- peroxide defect formed by hole self-trapping (charge state +2) in amorphous In-Ga-Zn-O (In:Ga:Zn = 2:1:2), on atoms within a few Å of an O site at the top of the valence band, originally bonded to Ga at 1.90 Å, Zn at 1.94 Å, Zn at 2.04 Å, In at 2.11 Å: HSE06 (remark: a learned potential made the glass; not checked against measurements, and a related check on crystals missed; a single hole may be bound too weakly; one site in one model; includes a lasting rearrangement of the glass) effective U parameter (correlation energy) -0.58 eV
- interstitial O in amorphous In-Ga oxide (In:Ga = 3:1), at a site where it rests at charge 0 as a peroxide ion, with O bonded to In at 2.11 Å, In at 2.13 Å, and O bonded to In at 2.12 Å, Ga at 2.14 Å: DD-PBE0 (remark: a learned potential made the glass; not checked against measurements, and a related check on crystals missed; a single hole may be bound too weakly; one site in one model; includes a lasting rearrangement of the glass) effective U parameter (correlation energy) -1.11 eV
- O vacancy near the interface of orthorhombic Hf0.5Zr0.5O2(100) on amorphous Al2O3, site in the amorphous Al2O3 film, 0.0 Å off interface 1, bonds to 2 aluminum, 1 hafnium and 1 zirconium: r²SCAN (remark: one site in one model; a lower electronic state wasn't relaxed; the same calculation in HSE06 missed its lab check) U_eff = E(q+1) + E(q−1) − 2E(q) at q = -1 0.41 eV
- self-trapped holes (a peroxide at charge +2) in amorphous In-Ga oxide (In:Ga = 2:1), on atoms within a few Å of an O site at the top of the valence band, originally bonded to Ga at 1.82 Å, In at 2.11 Å, In at 2.25 Å: HSE06 (remark: a learned potential made the glass; not checked against measurements, and a related check on crystals missed; a single hole may be bound too weakly; one site in one model) effective U parameter (correlation energy) -0.59 eV
- an O vacancy near the interface of amorphous HfO2 on amorphous InGa3Zn2O8, 6.3 Å into the amorphous InGa3Zn2O8 from interface 1, at a site bonded to 2 Ga + 1 In: HSE06 (remark: one site in one model; a nearby site is lower; a lower state of another sort isn't counted; a lower structure may be missing; this method missed its lab check) U_eff = E(q+1) + E(q−1) − 2E(q) at q = +1 -1.41 eV
- O_i in a-In-Ga-Zn-O (In:Ga:Zn = 3:2:1), at a site where it rests at charge 0 as a peroxide ion, with O bonded to Ga at 1.94 Å, Ga at 2.00 Å, and O bonded to Zn at 1.97 Å, Zn at 2.35 Å: r²SCAN (remark: a learned potential made the glass; not checked against measurements, and a related check on crystals missed; a single hole may be bound too weakly; one site in one model) effective U parameter (correlation energy) 0.03 eV
- H_i near the a-Al2O3/a-InGa3Zn2O8 interface, 2.4 Å from interface 2 in a-Al2O3, bonded to 1 O for q = +1 and to 2 Al for q = -1: TASK (remark: one site in one model; the same calculation in HSE06 missed its lab check) U_eff = E(q+1) + E(q−1) − 2E(q) at q = 0 -3.63 eV
- SiO2 on Si(001) under 1.5% biaxial compression, Si dangling bond (backed by three Si, a model of the Pb1 centre) near the interface, 1.0 angstroms inside the silicon from interface 1: r²SCAN (remark: one site in one model; the same calculation in HSE06 failed its lab check) U_eff = E(q+1) + E(q−1) − 2E(q) at q = 0 0.91 eV